Simulation summary

La2BeO4 (Pnma) | HSEsol | formation energy -3.38 eV per atom